Simulation summary

Calculations on a (111)-oriented AcH₂ surface (Fm-3m) (thickness t = 13.5 Å) with LDA (remark: doubtful: it includes the strain energy of another functional's geometry) yield a surface energy of 0.73 J/m2.

With MACE-MPA-0 (machine-learned potential), we obtain for a (11-20)-oriented CaO₂Sr surface (P-6m2) (thickness t = 3.4 Å) a surface energy of 0.68 J/m2.

With PBE, we obtain for the (111) surface of Cs2IrCl6 (Fm-3m) (17.5 Å film) (remark: doubtful: it includes the strain energy of another functional's geometry) a surface energy of 0.08 J/m2.

Calculations on a (100)-oriented MnP-type PtSi surface (thickness t = 8.4 Å) with PET-OMAD-S (machine-learned potential) yield a surface energy of 1.65 J/m2.